Computed values

Compound, Symmetry, System, Method, Remark, Average DOS within approximately ±0.2 eV of the Fermi level [states/eV per atom]
YbHgSn(11-20) slab, "P6_3mc, #186", 4.8 Å thin film, HSEsol, "doubtful: the cells may differ in a second way, such as a distortion that only some of them made, so their differences needn't come from the stated change", 0.446